Computed values

Crystal	Space group	System	Theory	Remark	Smallest-magnitude principal component of A(²⁷Al) [MHz]	²⁷Al principal hyperfine constant A$_{ii}$ (middle in magnitude) [MHz]	Largest-magnitude principal component of A(²⁷Al) [MHz]
wurtzite AlN	P63mc	Ca on Al's site next to Zn on Al's site, charge -1, spin 1/2, about Cs symmetry, nucleus: Al with 4 N at 1.86 to 1.89 Å, 1.86 Å from the atom with the most spin, mean of 2 alike	HSE06	the isotropic part lacks core polarization	-26.5	-28.7	-29.4